First-principles data

Crystal, Symmetry, Method, Result
Au1 Ba2 Si1, "R3m, No. 160", r2SCAN+rVV10, density of states at the Fermi level 0.46 per eV per atom; γ_bare 4.32 mJ/(mol K²)
Al2 Ba1 Sr2, "Cmc21, No. 36", r2SCAN+rVV10, density of states at the Fermi level 0.82 per eV per atom; γ_bare 9.60 mJ/(mol K²)
LaCoPO, P4/nmm, PBEsol, minority-spin DOS at EF 0.10 per eV per atom
Ag3 Mn3 Se8 V1, "R-3m, No. 166", r2SCAN, density of states at the Fermi level 0.37 per eV per atom; γ_bare 12.9 mJ/(mol K²)
Ba3 Cu1, "Cmcm, No. 63", r2SCAN+rVV10, density of states at the Fermi level 0.57 per eV per atom; γ_bare 5.36 mJ/(mol K²)
Bi1 Fe1 O1, "P2/c, No. 13", r2SCAN+rVV10, density of states at the Fermi level 0.27 per eV per atom; γ_bare 1.92 mJ/(mol K²)
Ba1 Mg2 Sr2, "Cmcm, No. 63", r2SCAN, density of states at the Fermi level 0.64 per eV per atom; γ_bare 7.55 mJ/(mol K²)
Ba4Te3, R-3m, r2SCAN+rVV10, density of states at the Fermi level 0.26 per eV per atom; γ_bare 4.34 mJ/(mol K²)
La4NiCu3, Pmm2, r2SCAN, density of states at the Fermi level 0.73 per eV per atom; γ_bare 13.84 mJ/(mol K²)